First-principles data

Within DFT (r2SCAN), copper gallium oxide (CuGaO3) (space group P2_1/c, monoclinic) is found to have a volume of 9.5 Å³/atom. Be4SiO3N2 (space group Cmc2_1, orthorhombic) was studied in DFT (r2SCAN), where its volume equals 7.5 Å³/atom. Within r2SCAN+rVV10, scandium chromium tantalum oxide (ScCrTaO7) (space group P1, triclinic) is found to have a volume of 12.7 Å³/atom. Within DFT (r2SCAN), strontium lanthanum oxide (Sr2LaO3) (space group R-3m, rhombohedral) is found to have a volume of 19.6 Å³/atom. Within r2SCAN+U, CrRe2O2F7 (space group C2/c) is found to have a volume of 12.9 Å³/atom. Within DFT (r2SCAN), HfB4C2 (space group I4/mmm) is found to have a volume of 7.8 Å³/atom. ScGaHfO5 (space group P-1) was studied in DFT (r2SCAN), where its volume equals 12.6 Å³/atom. Within r2SCAN+U+rVV10, scacchite (MnCl2) (space group R-3m, rhombohedral) is found to have a volume of 22.9 Å³/atom. Within DFT (r2SCAN), NaAgSiF6 (space group Pnma) is found to have a volume of 13.9 Å³/atom. Within DFT (r2SCAN), Na4CdOF4 (space group I4/mmm, tetragonal) is found to have a volume of 12.3 Å³/atom. Within DFT (r2SCAN), Ti2FeAl (space group F-43m) is found to have a volume of 14.9 Å³/atom. iron cobalt indium nitride (FeCo5In2N2) (space group I4/mmm, tetragonal) was studied in DFT (r2SCAN), where its volume equals 11.3 Å³/atom. ZnNiSb2S5 (space group P2/c, monoclinic) was studied in r2SCAN+rVV10, where its volume equals 22.8 Å³/atom. NiFe3O5F (space group P2, monoclinic) was studied in r2SCAN+U, where its volume equals 10.3 Å³/atom. Within DFT (r2SCAN), scandium aluminum nitride (ScAl2N3) (space group P6_3/mmc, hexagonal) is found to have a volume of 9.4 Å³/atom. Within DFT (r2SCAN), intermetallic SrAl3 (space group Cmcm, orthorhombic) is found to have a volume of 24.1 Å³/atom. Within DFT (r2SCAN), calcium ruthenium oxide (Ca2Ru2O7) (space group Fd-3m, cubic) is found to have a volume of 12.1 Å³/atom. Within DFT (r2SCAN), Ba5CAs2 (space group I-42d, tetragonal) is found to have a volume of 39.6 Å³/atom. Within DFT (PBEsol), SrLaFeTiSiN3 (space group P4/nmm) is found to have a volume of 14.5 Å³/atom. FeO(OH)·H2O (space group P2_1/c, monoclinic) was studied in r2SCAN+U+rVV10, where its volume equals 7.2 Å³/atom. Within r2SCAN+rVV10, nickel scandium selenide (NiSc2Se5) (space group P-3, trigonal) is found to have a volume of 22.3 Å³/atom. GeSeS2 (space group R-3, rhombohedral) was studied in DFT (r2SCAN), where its volume equals 29.4 Å³/atom. CuFeO(AsO4) (space group C2/c, monoclinic) was studied in hybrid DFT (HSE06), where its volume equals 11.6 Å³/atom. CsTlGe2Te3 (space group P2_13, cubic) was studied in r2SCANh, where its volume equals 37.7 Å³/atom. TiCrSn4 (space group F222) was studied in DFT (r2SCAN), where its volume equals 21.8 Å³/atom. Within DFT (r2SCAN), intermetallic Ti2Pt3Ag (space group P4/mmm, tetragonal) is found to have a volume of 15.8 Å³/atom. nickel telluride (Ni3Te5) (space group P6_3/mmc, hexagonal) was studied in r2SCAN+rVV10, where its volume equals 21.6 Å³/atom. CuMg3SbF5 (space group P2_1, monoclinic) was studied in r2SCAN+rVV10, where its volume equals 13.3 Å³/atom. PaBC (space group Cmcm) was studied in DFT (r2SCAN), where its volume equals 12.8 Å³/atom. Within DFT (r2SCAN), potassium iron telluride (K4FeTe3) (space group P2_1/m, monoclinic) is found to have a volume of 40.9 Å³/atom. Rb2PaTiTe6 (space group Fm-3m) was studied in r2SCAN+rVV10, where its volume equals 36.2 Å³/atom. gallium tin fluoride (GaSnF7) (space group R-3, rhombohedral) was studied in r2SCAN+U+rVV10, where its volume equals 12.3 Å³/atom.